Computed values

Pt2NiAgGa4 (Pm); hybrid DFT (HSE06); calculated Eg: 0.00 eV
Cu2HgSiSeS2Te (Cm), +2% uniaxial strain parallel to [001]; hybrid DFT (HSE06); calculated Eg: 1.16 eV
Fe4CoNi2 (Fmm2); DFT-PBEsol; calculated Eg: 0.00 eV
TiIr (P4/mmm), -2.4% uniaxial strain parallel to [001]; hybrid DFT (HSE06); calculated Eg: 0.00 eV; vs experiment: unstrained TiIr (phase not stated): band gap = 0 eV (a metal, no gap)
orthorhombic acetic acid (C2H4O2); DD-RSH-CAM; calculated Eg: 10.69 eV
TaNbCo3Ni3 (Amm2); optB88-vdW; calculated Eg: 0.00 eV
CdCl3 (C2); hybrid DFT (HSE06); calculated Eg: 4.14 eV
CCl3F3Ge (C2/m), +3% uniaxial strain parallel to [100]; r2SCAN+D3(BJ); calculated Eg: 5.27 eV